Calculations on CoAl (Pm3̄m) (in shear on (001) along [100], other stresses relaxed) with r2SCAN (remark: run without spin, though a magnetic state lies lower at the highest stress) yield a ΔV/V_0 at shear strain γ = 1.4% of 0.0 %, a ΔV/V_0 at shear strain γ = 3.5% of 0.1 %, a ΔV/V_0 at shear strain γ = 7% of 0.4 %, a ΔV/V_0 at shear strain γ = 10.5% of 0.9 %, a ΔV/V_0 at shear strain γ = 14% of 1.6 % and a ΔV/V_0 at shear strain γ = 17.5% of 2.4 %.

With HSE06, we obtain for substitutional gallium on the magnesium site neighboring substitutional boron on the magnesium site in periclase (MgO) (charge +1, spin 1/2, about Cs symmetry, nucleus: O with 1 Ga at 1.96 Å and 4 Mg at 1.99 to 2.12 Å, 2.76 Å from the atom with the most spin, mean of 2 alike) (remark: this charge is never the stable one) a ¹⁷O HFC principal value A_ii (lowest in magnitude) of -41.9 MHz, a principal component of A(¹⁷O) with the second-largest magnitude of -41.9 MHz, a largest-magnitude principal value of the ¹⁷O hyperfine tensor of -55.6 MHz and a core-polarization contribution to the ¹⁷O isotropic hyperfine coupling constant of 2.75 MHz.

Calculations on the aqueous oxidation of the Si-Si bond of SiF3-SiH2BH3⁻ (a cluster model of boron-doped silicon) by H2O2 (3 further explicit waters, etchant at 1 mol/L, multistep oxidation) with ωB97M-V/SMD//B3LYP-D4 (remark: this method missed its lab check) yield a Gibbs free energy of association of the separated reactants into the reactant complex at 25 °C of 32.8 kJ mol⁻¹, a Gibbs free energy of the intermediate (adduct) relative to the separated reactants at 25 °C of 63.4 kJ mol⁻¹, a free energy of the second transition state (Si–O bond forming, Si–Si and O–O bonds breaking, hydrogen transfer) with respect to the isolated reactants at 25 °C of 91.2 kJ mol⁻¹ and a Gibbs energy ΔG of the post-reactive complex relative to the reactants at infinite separation (25 °C) of -497.8 kJ mol⁻¹.

Calculations on an O atom (bonded to 4 Zn; 3.22 Å from the defect) at an O vacancy holding one H (charge +1; as H on metal; the missing O was bonded to 1 Ga and 3 Zn; nearest metals Zn at 1.7 Å, Zn at 2.3 Å, Zn at 2.5 Å, Zn at 2.6 Å and Ga at 3.3 Å) in amorphous Ga-Zn oxide (Ga:Zn = 1:2) with HSE06 on r2SCAN geometries (remark: such values missed their lab check; a learned potential made the glass; includes a lasting rearrangement of the glass) yield a ¹⁷O quadrupole coupling constant (C_Q) of -2.37 MHz.

With r2SCAN ΔSCF on r2SCAN+rVV10 geometries, we obtain for an O atom (in C2H6GaO3; bonded to O and Ga, and to Ga of the surface) of the adsorbed product of the step O-GaMe2* + O3 → O-GaMe(OOOMe)* (earlier: GaMe3 binds at O-H and loses Me as CH4) on β-phase Ga₂O₃ (010) facet with a hydroxyl layer of 5.8 terminally bound and 5.8 bridge-bonded OH per nm² (coverage 0.73 per nm²) (remark: its lab check passed, but had no case like this; the product may have lower forms) an E_B(O 1s) (adsorbate-free surface E_vac = 0, calibrated to one experimental line) of 537.41 eV, an O 1s CLS relative to the substrate component of 1.68 eV, an initial-state term of ΔE_B(O 1s) relative to the substrate line of 1.65 eV and a final-state term of ΔE_B(O 1s) relative to the substrate peak of 0.03 eV.

Calculations on the vapor-phase conversion of IrH(PF₃)₃ into IrH₂(OH)(PF₃)₃ via H₂O oxidative addition with PW6B95-D3(BJ)//ωB97X-D3(BJ) (remark: the same calculation in ωB97M-V missed its lab check on activation energies) yield an activation enthalpy at 298 K relative to the separated reactants on the singlet surface of 109.6 kJ mol⁻¹.

Calculations on the reaction Rh(acac)(CO)2* → Rh(acac)(CO)* + CO* on Rh(211) precovered with 5.6 Al per nm² (1.78 nm² cell, acac: acetylacetonate) with rev-vdW-DF2 (remark: this method missed its lab check on clean surfaces' barriers; it may split as it lands) yield an activation energy from the adsorbed reactant of 0.21 eV.

With TASK, we obtain for interstitially incorporated C close to where the SiO₂ film meets the 4H-SiC(11̄00) substrate (1.0 Å into the amorphous SiO2 from interface 2, bonded to 1 C + 3 Si at charge +2, bonded to 1 C + 2 Si at charge -2) (remark: one site in one model; includes a wider rearrangement of the stack; the defect moves or rebonds away from this site; not converged with the cell's size; its depth differs with its charge; the same calculation in HSE06 missed its lab check) an E_t − E_v (+2/0), 4H-SiC of 0.02 eV.